revTPSS predicts that VO2 (space group Pmc21) (remark: not the ground state) has a magnetic moment per atom of 0.00 μ_B/atom.

DFT-PBE predicts that GaAl4As5 (space group R3m) (ε_biax = +3.6% in the (0001) plane) has a strain perpendicular to the (0001) plane of -1.591 %.

PET-OMAD-S (machine-learned potential) predicts that Zr6CN3 (space group R3) (remark: without LO-TO splitting) has a highest optical phonon frequency at Γ of 596 cm^-1.

DFT-PBEsol gives W3Mo2Si10 (space group C2/m) ([010] axis strained uniaxially by +1%) an electronic density of states near the Fermi level (within about 0.4 eV) of 0.124 states/eV per atom, a strain energy of 1.574 meV/atom and a uniaxial stress (tension positive) of 3.800 GPa.

GFN1-xTB (tight binding) gives SiGe7 (space group Pmm2) (+0.75% [100]/[010] shear strain) a lowest zone-centre optic mode frequency (negative when imaginary) of 60.33 cm^-1.

DFT-r2SCAN predicts that MgCdCrO4 (space group Imma) has a highest spin moment of any atom of 2.350 μB.

DFT-PBE gives LaLuAl2O6 (space group I-42m) a CBM effective mass of 0.64 m₀.

vdW-DF-cx predicts that In3GaAs2Sb2 (space group R3m) (remark: without LO-TO splitting) has a highest optical phonon frequency at Γ of 217 cm^-1.

DFT-HSE06 gives marcasite FeS2 (ε_biax = +1% in the (001) plane) a computed smallest direct gap of 2.737 eV.

DFT-PBE predicts that Pb2ZrNbO6 (space group Fm-3m) (under biaxial strain of +2.4% in the (001) plane, other dimensions fixed) has an electronic density of states near the Fermi level (within about 0.2 eV) of 0.376 states/eV per atom.

DFT-PBEsol gives HfNbC2 (space group R-3m) an electronic density of states near the Fermi level (within about 0.2 eV) of 0.275 states/eV per atom.

DFT-PBE gives AlPb2TaO6 (space group Amm2) a volumetric mass density of 9.487 g/cc, a mean nearest-neighbour (NN) spacing of 2.083 angstrom, a lattice parameter a of 7.908 angstrom, a lattice parameter b of 5.637 angstrom, a length of lattice vector c of 5.641 angstrom and an avg. NN distance at the Al site (6 neighbors) of 1.981 angstrom.

GW (G0W0 from LDA) predicts that CdI2-type HfS2 (under biaxial strain of +1.6% in the (0001) plane, other dimensions fixed) has a computed band-gap energy of 2.03 eV. Experimentally, unstrained HfS2 (P-3m1) has a band gap of 1.96 eV (indirect).

MACE-MPA-0 (machine-learned potential) predicts that Li2TaVO6 (space group R3) (+3% [0001] uniaxial strain, lateral dimensions fixed) has a strain energy of 5.561 meV/atom and a uniaxial stress (tension positive) of 5.632 GPa.

DFT (LDA) gives Tl2VCS (space group P-6m2) (ferromagnetic (0001) planes stacked antiferromagnetically) a mean atomic volume of 18.7 Å^3/atom.

DFT-PBE predicts that Ti2Co2GeSi (space group Pmn2_1) has an electronic density of states near the Fermi level (within about 0.4 eV) of 0.801 states/eV per atom.